| Compound | System | Functional | Remark | Closest bonding distance of adsorbate O to surface Zr [Å] | Shortest H-bond length, O-H···O, measured from the adsorbate's H to the acceptor O [Å] | Largest O-H bond length change, adsorbed minus free molecule [Å] | Largest C-O bond length change, adsorbed minus free molecule [Å] |
|---|---|---|---|---|---|---|---|
| tBuOH adsorbed on hydroxylated monoclinic ZrO2(-111), with 4.5 bridging OH per nm² | adsorbed without dissociation, 0.75/nm² | r2SCAN+rVV10 | a bond of the surface opens | 2.29 | 1.56 | 0.058 | 0.018 |